Calculated properties

compound; case; theory; remark; vertical trap level ET − EV(a-InGa₃Zn₂O₈) for charge +1 → +2 [eV]; relaxation energy after the vertical transition from charge +1 to +2 [eV]; ΔQ between the relaxed geometries of charge states +2 and +1 [amu^½ Å]
near-interface oxygen vacancy in a-HfO₂/a-InGa₃Zn₂O₈; mixed Ga/Hf/Zn coordination (1/1/1), 0.7 Å inside a-InGa₃Zn₂O₈ from interface 1; HSE06; "one site in one model; one charge is only metastable; the glass itself may hold the carrier; a nearby site is lower; a lower state of another sort isn't counted; includes a wider rearrangement of the stack; not converged with the cell's size; a lower structure may be missing; this method missed its lab check; includes rebonding"; 0.94; 2.84; 25.0